Computed values

crystal & symmetry & case & method & remark & result & experiment \\
\hline
TaMoC2 & P-6m2 & - & MACE-MPA-0 (machine-learned potential) & - & single-crystal elastic constant C44 65.81 GPa; ν (Hill average) 0.358; speed of sound (longitudinal, polycrystalline) 6.700 km/s; polycrystalline shear wave velocity 3.147 km/s; elastic Debye temperature θD 474.9 K & - \\
Pt8SiGe3 & I4/mmm & - & PBEsol & - & V/N 16.1 A^3/atom & - \\
lithium niobite (LiNbO2) & - & fluorine dopant on an oxygen site (F_O), site fraction 1/16 & SevenNet-0+D3(BJ) (machine-learned potential) & - & substitution energy E_sub 0.46 eV & - \\
Zr3Si3N8 & R3 & neutral fluorine interstitial defect (F_i), supercell size: 28 atoms & PBEsol & - & net magnetic moment of the simulation cell (spin only) 1 μ_B; maximum site-projected spin moment 0.197 μ_B & - \\
tetragonal germanium dioxide & - & (101) surface plane, 4.8 Å slab & LDA & - & calculated lowest direct band-gap energy E_dir 3.413 eV & bulk GeO2 (rutile, P42/mnm): band gap = 4.68 eV \\
zirconium tin sulfide ZrSnS4 & P3m1 & antimony dopant on a sulfur site (Sb_S) (site 4 of 4), site fraction 1/16 & HSE06 & doubtful: the step to a band edge, which was taken from another method's bands, may not hold here & calculated ε(lowest unoccupied) − ε(highest occupied) 0.000 eV & - \\
BaSrTiNbO6 & F-43m & - & AM05 & - & E_f -3.15 eV per atom & - \\
tungsten titanium nitride WTiN2 & P-3m1 & - & PBEsol & - & average DOS within approximately ±0.2 eV of the Fermi level 0.221 states/eV per atom & - \\
PdNi2 intermetallic & P-3m1 & - & EAM (force field) & - & lowest optical-branch frequency at the BZ center (negative for an imaginary mode) 83.91 1/cm & - \\
TiSi (titanium monosilicide) & Cmmm & (010) surface plane, 8.2 Å slab & r2SCAN & - & mean nearest-neighbour distance 2.639 Å; separation of the film's two opposite outermost atomic planes 6.189 Å; min. internuclear distance 2.638 Å & - \\
Na2BiSbO4 & C2 & - & HSE06 & - & calculated energy gap 2.05 eV & - \\
ZrO2 & Pca21 & (100) surface, 10.5 Å film & HSE06@PBE & doubtful: the cells may differ in a second way, such as a distortion that only some of them made, so their differences needn't come from the stated change & calculated energy gap 5.43 eV & ZrO2 (phase not stated): band gap = 5.8 eV (gate oxide) \\
SnGeN2 & Ima2 & - & PBE & - & V/N 14.4 A^3/atom & - \\
cubic BaSnO3 & Pm-3m & F substituting for O, 1 in 24 & SevenNet-0 (machine-learned potential) & - & substitution energy E_sub -0.95 eV & - \\
SiSn & P63mc & (10-10) surface plane, H-passivated thin film, t = 7.3 Å & PBE & - & valence band maximum below the vacuum level 4.59 eV & - \\
AgPdAl2 intermetallic & Fm-3m & (110) surface plane, 6.6 Å slab & PET-OMat-S (machine-learned potential) & - & surface energy σ 0.75 J/m^2 & - \\
2H-LiNbS2 & P63/mmc & - & HSE06 & - & calculated lowest direct band-gap energy E_dir 2.242 eV & - \\
dhcp palladium & P63/mmc & (10-10) surface plane, 4.7 Å slab & PBE & - & workfunction 5.25 eV & Pd (Fm-3m): work function = 5 eV (photoelectric) \\
indium gallium aluminum oxide InGaAl2O6 & R3 & neutral gallium on the indium site (Ga_In), 40-atom cell, μi = μi(pure element) & LAK & doubtful: it includes the strain energy of another functional's geometry & E_f -0.70 eV & - \\
cadmium zinc telluride CdZnTe2 & P3m1 & (11-20) surface plane, 6.6 Å slab & r2SCAN & - & valence band maximum below the vacuum level 5.71 eV & - \\
hafnium tantalum chromium nitride HfTaCrN3 & Imm2 & - & PBEsol & - & V/N 10.3 A^3/atom & - \\
1T-tin diselenide & - & antimony dopant on a tin site (Sb_Sn), site fraction 1/9 & r2SCAN+D3(BJ) & - & calculated ε(lowest unoccupied) − ε(highest occupied) 0.000 eV & - \\
AlGaMgO4 & R3m & - & LDA & - & calculated largest gap near EF 2.970 eV; calculated ε(lowest unoccupied) − ε(highest occupied) 2.970 eV & - \\
TaVN2 & Cm & C substituting for N (site 2 of 6), 8.33% C & LAK & - & average DOS within approximately ±0.4 eV of the Fermi level 0.165 states/eV per atom & - \\
Cu3SbSe4 & I-42m & (100) surface plane, 5.6 Å slab & r2SCAN & - & surface energy σ 0.57 J/m^2 & - \\
yttrium copper arsenide YCuAs2 & P4/nmm & (100) surface plane, 7.7 Å slab & vdW-DF & - & workfunction 3.92 eV & - \\
yttrium scandium nitride YScN2 & P4/mmm & (110) surface plane, 21.3 Å slab & PBE & - & mean nearest-neighbour distance 2.302 Å; separation of the film's two opposite outermost atomic planes 19.03 Å; min. internuclear distance 2.144 Å & - \\
TiCo2Al intermetallic & P4/mmm & (110) surface plane, 4.2 Å slab & PBE & - & magnetic moment 0.00 μB per atom & - \\
Hf2Au & I4/mmm & (001) surface, 5.9 Å film & PET-OMat-S (machine-learned potential) & - & surface energy σ 2.37 J/m^2 & - \\
epsilon-dititanium nitride & - & (001) surface plane, 7.6 Å slab & RPBE & - & surface energy σ 2.59 J/m^2 & - \\
Sn3S2Se4 & Cm & nanosheet, 1-layer & MACE-MPA-0 (machine-learned potential) & doubtful: it includes the strain energy of another functional's geometry & E_f -0.35 eV per atom & - \\
WMoS3Te & P3m1 & - & HSEsol & - & calculated largest gap near EF 0.981 eV; calculated ε(lowest unoccupied) − ε(highest occupied) 0.981 eV & - \\